Calculated properties

| formula | space group | system | theory | result |
|---|---|---|---|---|
| rhombohedral Sr2La4Ti5O18 | R-3 | - | r²SCAN | volume 12.2 Å³ per atom |
| orthorhombic WOI3 | Immm | - | r²SCAN | density 6.01 g/cm³; energy above competing phases 10 meV/atom; cohesive energy 3.68 eV/atom |
| orthorhombic AgCaCl3 | Cmcm | temperature: 300 | PET-OMAD, anharmonic (SCPH) (on a structure that the potential relaxed and DFT didn't) | lowest static frequency in the superlattice at 300 K by SCPH in a learned potential -28 cm⁻¹; static frequency of the softest mode that doubles the cell at 300 K by SCPH in a learned potential -28 cm⁻¹; anharmonicity σ at 300 K by SCPH in a learned potential 0.51 |
| trigonal Rb4BaSrAg2 | P3m1 | - | r²SCAN | formation energy -0.10 eV per atom |
| tetragonal Zr2Pt2InSb | P-4m2 | - | r2SCAN, averaged at 300 K | mean hole mass 0.38 mₑ |
| triclinic Ga4P4Se3S13 | P1 | - | r2SCAN+rVV10 | density-of-states mass of the electrons 0.94 mₑ; electron mass in the lightest direction 0.58 mₑ; electron mass in the heaviest direction 1.44 mₑ; electrons' distance to the next band at their edge 0.52 eV; density-of-states mass of the holes 0.90 mₑ; hole mass in the lightest direction 0.63 mₑ |
| monoclinic Al3PS3 | Pm | - | a fit to the RPA's screening (on r2SCAN's bands) | inverse range of the screening 1.23 Å⁻¹ |
| KTaCl6 | R-3 | - | r2SCAN+rVV10 | formation energy -1.84 eV per atom |
| Zn2H4C(CO3)2 | Cm | - | GGA-PBEsol | formation energy -1.01 eV per atom |
| orthorhombic AcAlGeO5 | Pbam | - | r²SCAN | formation energy -2.86 eV per atom |
| monoclinic Cd2Br5(CN) | Cm | - | r2SCAN+rVV10 | net magnetic moment 0.00 μB per atom |
| rhombohedral Pd4Ga3Si | R3 | - | linear response in PBEsol | electron-phonon coupling λ 0.23 |
| rhombohedral Li2SrNi2P2 | R-3m | - | r²SCAN | formation energy -0.79 eV per atom |
| Rb2AgYF6 | I4/m | - | TASK | theoretical excess of the least direct gap over the band gap in TASK 0.19 eV |
| monoclinic BiTaOF6 | P21 | - | HSE | theoretical least direct gap 6.12 eV; theoretical band gap with spin-orbit coupling 5.05 eV |
| monoclinic NbW2Al8 | C2/m | - | PBE, from the Fermi surface | mean plasma frequency 1.81 eV |